AgBiO2 (C2/m), +2.4% uniaxial strain along [001] by PBEsol => strain energy 1.576 meV/atom, uniaxial stress σ (positive in tension) 1.305 GPa